In2Te3 (R-3m): calculated and measured properties

Lattice constant a
- calculated, PBE+D3(BJ): 4.272 Å
- experiment: 4.27 Å (tetradymite type, high-pressure phase)

Lattice constant c
- calculated, PBE+D3(BJ): 28.16 Å
- experiment: 29.65 Å (tetradymite type, high-pressure phase)